DFT results

triclinic Ge4Se3S (space group P-1, no. 2), W_Ge center, ordered alloy, 2i site, 1 S + 2 Se nearest neighbours at a mean 2.53 Å, under the growth conditions most favourable to the defect, Δμ_W = -1.54 eV, Δμ_Ge = 0 eV by r2SCAN+rVV10 with HSE06 band edges (remark: not checked against measurements) => E_form at the VBM (q = +4) 3.89 eV, E_form at the VBM (q = +3) 3.31 eV, E_form at the VBM (q = +2) 3.12 eV, E_form at the VBM (q = +1) 2.93 eV, E_form at the VBM (q = 0) 3.54 eV, E_form at the VBM (q = -1) 4.37 eV
diffusion of the interstitial H along the coincidence interface of RuAl(110) with O-terminated α-quartz SiO2(0001), 10:6 heterointerface supercell, azimuthal angle 0°, misfit strain of 1.1% and -1% accommodated in SiO2 by r2SCAN (remark: this method missed its lab check; an idealized interface; some host atoms leave their sites in the lowest form; the host has moments that may be an artifact; not relaxed in its magnetic state; the interface was relaxed in a higher electronic state) => point-defect segregation energy from bulk RuAl (negative if exothermic) -1.17 eV
uncovered (111) face of aluminum, F atom (bonded to W, and to Al of the surface; one of 3 alike) of intact adsorbed WF6, surface coverage 0.91 nm⁻² by r2SCAN+rVV10 (remark: partly dissociated, with a bond stretched by over 18%; at best metastable, as a reacted form is lower) => F–W bond length 2.21 Å, F–Al bond length to the surface 1.81 Å, height h above the top non-H atom of the adsorbate-free slab 2.0 Å
monoclinic HfO2 (space group P2_1/c, no. 14), N_O-Ca_Hf associate, charge +2, spin 1/2, on the O site with 3 Hf at a mean 2.08 Å, about C1 symmetry, nucleus: Hf with 6 O at 2.01 to 2.24 Å, 3.14 Å from the atom with the most spin by HSE06 (remark: the isotropic part lacks core polarization) => ¹⁷⁷Hf isotropic hyperfine parameter a_iso 21.2 MHz, ¹⁷⁷Hf anisotropic hyperfine parameter b (A∥ = a + 2b) 2.51 MHz
CHCHCHCHCO* → CCHCHCHCO* + H* on Pt(111) by r2SCAN+rVV10//rev-vdW-DF2 (remark: not checked against measurements) => surface reaction energy ΔE, each adsorbate in its own cell -0.19 eV
tetragonal SrTiO3 (space group I4/mcm), Tc on Ti's site, charge -1, spin 1, about C2h symmetry, nucleus: Ti with 6 O at 1.92 to 1.99 Å, 3.9 Å from the atom with the most spin, mean of 2 alike by DD-PBE0 on HSE06 geometries (remark: not checked against measurements; some of the distortion may be the host's own; the sign means little, as η is near 1) => e²qQ/h of ⁴⁷Ti 2.30 MHz
a-In–Ga–Zn–O with cation ratio In:Ga:Zn = 3:1:2, O atom (neighbours Ga at 1.85 Å (which has 4 O), Zn at 1.96 Å (3 O), In at 2.06 Å (5 O), Zn at 2.43 Å (6 O); 2.9 Å from the defect) at an O vacancy holding two H (charge 0; as two H on metals; the missing O was bonded to 1 In and 2 Zn; nearest metals Zn at 2.0 Å, In at 2.0 Å, Zn at 2.3 Å, In at 3.2 Å and Ga at 3.5 Å) by HSE06 on r2SCAN geometries (remark: such values missed their lab check; a learned potential made the glass; the sign means little, as η is near 1) => ¹⁷O quadrupolar coupling constant C_Q 3.55 MHz, EFG asymmetry parameter η 0.86
Ga+V co-substituted HfO2 with the tetragonal P42/nmc structure (cation-site fractions: 9.38% Ga, 9.38% V), fully relaxed, single Hf26Ga3V3O64 SQS by HSE06 on r2SCAN+rVV10 geometries (remark: the same calculation in r2SCAN+rVV10 missed its lab check; the tetragonal cell is distorted, and is tetragonal only on average) => energy referenced to the polar Pca21 structure -40.6 meV per formula unit
Ga2O3 (amorphous), Ga atom (with a share of the trapped electrons; neighbours O at 1.88, 1.88 and 1.97 Å; nearest metal Ga at 2.45 Å; 3.74 Å from the defect) at interstitial H (charge -1; as a hydroxyl; nearest metals Ga at 2.3 Å, Ga at 2.5 Å, Ga at 2.7 Å, Ga at 2.8 Å and Ga at 3.0 Å) by r2SCAN (remark: not checked against measurements; a learned potential made the glass; metals trap two of the electrons; includes a lasting rearrangement of the glass; without the cell's charged background, about 0.2 eV higher per unit of positive charge; with the core hole its sign may differ) => Ga 1s XPS binding energy shift (initial-state approximation) referenced to the mean of all Ga sites in the defect-free film -0.05 eV, defect-induced initial-state shift in the Ga 1s binding energy of the same atom -0.22 eV
reaction SiCl4* → SiCl3* + Cl* on Si-terminated PtSi(011) (axes b < a < c) precovered with 5.1 Cl per nm², periodic surface cell of 1.58 square nanometres by optB88-vdW//rev-vdW-DF2 (remark: not checked against measurements; the surface itself rearranges; the layer rearranges into a higher form than its reference, and a lower one may exist) => surface reaction energy ΔE, each adsorbate in its own cell 1.07 eV
a-In–Ga–Zn–O with cation ratio In:Ga:Zn = 1:3:6, O atom (bonded to 1 Ga and 3 Zn; 2.88 Å from the defect) at an O vacancy (charge +2; the missing O was bonded to 1 Ga and 3 Zn; nearest metals Zn at 2.3 Å, Zn at 2.5 Å, Zn at 2.6 Å, Ga at 2.8 Å and Zn at 3.2 Å) by HSE06 on r2SCAN geometries (remark: such values missed their lab check; a learned potential made the glass; includes a lasting rearrangement of the glass) => ¹⁷O quadrupolar coupling constant C_Q -1.30 MHz
gas-phase protolysis Ru(dmpd)2 + CH3OH → Ru(CH3O)(dmpd) + Hdmpd, Hdmpd: 2,4-dimethyl-1,3-pentadiene, dmpd: 2,4-dimethylpentadienyl by r2SCAN-D4//ωB97X-D3(BJ) (remark: the same calculation in ωB97M-V missed its lab check on activation energies; the saddle lies below the separated products) => enthalpy of activation at 298 K (singlet pathway, from separated reactants) 34.1 kJ mol⁻¹
SiClF3 bound to the Si-terminated (210) face of HfSi (unit cell with b < c < a) by r2SCAN+rVV10//rev-vdW-DF2 (remark: the same calculation in rev-vdW-DF2 missed its lab check) => adsorption energy (negative values indicate binding) -0.55 eV, formation energy w.r.t. HF(g) + SiH4(g) + HCl(g) + H2(g) -5.53 eV
Ge, V_Ge-Sb_Ge associate, at the measured lattice, charge -2, spin 1/2, about Cs symmetry, nucleus: Ge with 4 Ge at 2.45 to 2.46 Å, 4.28 Å from the atom with the most spin, mean of 2 alike by HSE06 (remark: probably depends on the cell's size) => Voronoi spin population of the atom 0.018 electrons, PAW-sphere s spin population of the atom 0.001 electrons, N_p↑ − N_p↓ in the atom's PAW sphere 0.011 electrons
non-crystalline In-Zn oxide of metal composition In:Zn = 1:2, Zn atom (bonded to 4 O; 2.45 Å from the defect) at interstitial H (charge -1; as a hydroxyl; nearest metals Zn at 2.5 Å, Zn at 2.6 Å, Zn at 2.6 Å, In at 2.7 Å and In at 2.7 Å) by LAK on r2SCAN geometries (remark: such values missed their lab check; a learned potential made the glass; it may ionize in a larger cell; metals trap two of the electrons, and in HSE06 such forms are almost never as stable as charge +1; includes a lasting rearrangement of the glass) => ⁶⁷Zn quadrupole coupling constant (C_Q) 20.1 MHz
beta-Si3N4, Si_N-Si_N associate, charge -1, spin 1/2, on the N site with 3 Si at a mean 1.73 Å and the N site with 3 Si at a mean 1.73 Å, about C1 symmetry, nucleus: Si with 3 N at 1.75 to 1.81 Å and 1 Si at 2.17 Å, with the most spin by PBEsol on HSE06 geometries (remark: this charge is never the stable one) => Voronoi spin population of the atom 0.220 electrons